DFT results

Task: estimate the transition-state theory on rev-vdW-DF2//r2SCAN+rVV10 result for the reaction Cl* + BuSH → SBu* + HCl (BuSH = butanethiol) on α-cristobalite SiO2(101) surface with 4.9 Cl atoms per nm² (A = 1.63 nm², P = 10 Pa) (remark: not checked against measurements).
Answer: Arrhenius-form activation energy for release of the gaseous product from the surface at 250 °C 0.23 eV and log10 of the rate coefficient for desorption of the gaseous product in s⁻¹ at 250 °C 12.6

Task: estimate the transition-state theory on HSE06-D3(BJ)//r2SCAN+rVV10 result for the reaction O-H* + HfI4 → O-HfI3* + HI at a full inhibitor layer of butanethiol (bound by BuSH + OH* → C4H9S* + H2O; 3.3 per nm²), less one molecule per cell, on amorphous HfO2 with 6.7 OH/nm² (A = 1.19 nm², P = 10 Pa) (remark: not checked against measurements; one patch of a glass that a learned potential made; the separated products may be too high; with estimated vibrations).
Answer: Arrhenius-form activation energy for release of the gaseous product from the surface at 250 °C 0.54 eV and log10 of the rate coefficient for desorption of the gaseous product in s⁻¹ at 250 °C 10.3

Q: What does transition-state theory on rev-vdW-DF2//r2SCAN+rVV10 give for the reaction Cl* + aniline → NHPh* + HCl on β-Si3N4(0001) with 6.0 Cl and 6.0 NH per nm² (1.50 nm² cell, gas at 10 Pa) (remark: not checked against measurements)?
A: The Arrhenius-form activation energy for release of the gaseous product from the surface at 250 °C is 0.20 eV and the log10 of the rate coefficient for desorption of the gaseous product in s⁻¹ at 250 °C is 12.4.

Q: What does transition-state theory on HSE06-D3(BJ)//r2SCAN+rVV10 give for the reaction CH3S* + H* → MeSH at a full inhibitor layer of methanethiol (bound by MeSH + OH* → CH3S* + H2O; 4.5 per nm²) on amorphous Al2O3 with 7.2 OH/nm² (in-plane cell area 1.11 nm²) (remark: r2SCAN+rVV10 missed its lab check on layers' densities and losses; one patch of a glass that a learned potential made; the slab has a lower form; with estimated vibrations)?
A: The Arrhenius-form activation energy for release of the gaseous product from the surface at 250 °C is 1.02 eV and the log10 of the rate coefficient for desorption of the gaseous product in s⁻¹ at 250 °C is 7.1.

Q: What does transition-state theory on r2SCAN+rVV10 give for the reaction O-H* + MoOF4 → O-MoOF3* + HF on amorphous TiO2 with 4.1 OH/nm² (A = 1.46 nm², P = 10 Pa) (remark: not checked against measurements; one patch of a glass that a learned potential made)?
A: The Arrhenius-form activation energy for release of the gaseous product from the surface at 250 °C is 0.52 eV, the log10 A (s⁻¹) for desorption of the gaseous product at 250 °C is 16.0 and the log10 of the rate coefficient for desorption of the gaseous product in s⁻¹ at 250 °C is 11.1.